First-principles data

DFT (r2SCAN) run on K2Zr2O5 (potassium zirconium oxide) (space group Pnna) finished: C44 = 56.8 GPa, C55 = 35.3 GPa, C66 = 37.5 GPa
DFT (r2SCAN) run on CaPt2Ge2 (calcium platinum germanide) (space group P4/nmm) finished: NN Pt–Ge separation = 2.46 Å, NN Ca–Pt separation = 3.28 Å
DFT (r2SCAN) run on AgCdAsO4 (space group Fdd2) finished: effective mass of electrons along the crystallographic b axis = 0.27 m_e, electron effective mass along a = 0.32 m_e, electron effective mass me* along the c direction = 0.33 m_e
DFT (r2SCAN) run on Sr4Sn5Si2 (space group P2/m) finished: avg. Bader charge (Sr) = 1.36 e, avg. Bader charge (Sn) = -0.74 e, avg. Bader charge (Si) = -0.87 e
DFT (r2SCAN) run on Ba-Sr-Al compound BaSr2Al6 (space group P6/mmm) finished: enthalpy of formation = -0.26 eV per atom
DFT (r2SCAN) run on Lu-Cu compound LuCu2 (space group Imma) finished: interband imaginary permittivity ε″ at 3 eV = 9.2, interband imaginary permittivity ε″ at 5 eV = 5.7
DFT (r2SCAN) run on Pd9Ga2Sb (space group P4/mmm) finished: average Bader volume of Pd = 15.7 Å^3, average Bader volume of Ga = 12.1 Å^3, average Bader volume of Sb = 16.6 Å^3
DFT (r2SCAN) run on Y7Ir2Se2 (yttrium iridium selenide) (space group Imm2) finished: ρλ along the worst axis = 101 ×10⁻¹⁶ Ω m²